Q: What does DFT (LDA) give for Ir2Ni6GeSi3 (Pm) (remark: doubtful: it includes the strain energy of another functional's geometry)?
A: The formation energy from the elements is -0.54 eV atom⁻¹.

Q: What does DFT-PBEsol give for MgHgSbBr (R3m)?
A: The ρ is 5.122 g/cm³, the avg. NN distance r$_{NN}$ is 2.657 Å, the lattice parameter a is 4.750 Å, the c lattice constant is 21.23 Å and the mean Sb-site bond distance (CN = 4) is 2.741 Å.

Q: What does GFN1-xTB (tight binding) give for gallium(III) arsenide (I4mm) (at 1.5 gigapascals)?
A: The bulk modulus is 61 GPa.
In the lab, GaAs (zincblende, F-43m) at ambient pressure shows a bulk modulus of 77 GPa.

Task: estimate the MACE-MPA-0 (machine-learned potential) result for Pt4CoAl3 (P3m1).
Answer: formation energy from the elements -0.57 eV atom⁻¹

Q: What does DFT (r2SCAN) give for spinel GeFe$_2$O$_4$ (non-spin-polarized) (remark: doubtful: the average over energy may be far from the value at the Fermi level itself, and can even change the other way)?
A: The D(E) averaged from about 0.4 eV below to about 0.4 eV above E$_F$ is 0.520 states/eV per atom.

Q: What does PBE+D3(BJ) give for ZrSSe (P$\bar{3}$m1) (constrained to the SnSSe lattice)?
A: The calculated direct gap E$_g$,dir is 1.088 eV.

Q: What does SevenNet-0 (machine-learned potential) give for PdNi (R$\bar{3}$m)?
A: The V/N is 13.4 Å^3/atom.

Task: estimate the GFN1-xTB (tight binding) result for Ge3Si5 (Pm).
Answer: V/N 22.8 Å^3/atom

Q: What does rev-vdW-DF2 give for Ge8SSe7 (Pm) (+2.4% uniaxial strain along [010])?
A: The elastic strain energy is 1.961 meV atom⁻¹ and the uniaxial stress (+ tensile, − compressive) is 1.148 GPa.

Q: What does DFT-PBE give for CoAu$_2$Ag (I4/mmm)?
A: The net magnetization is 0.00 μ_B/atom.

Task: estimate the DFT-PBEsol result for Hg$_6$SeTe$_5$ (P3m1).
Answer: V/N 33.8 Å^3/atom

Q: What does RPBE give for delta-LiV2O5 (Cmcm)?
A: The calculated E$_g$ is 0.00 eV.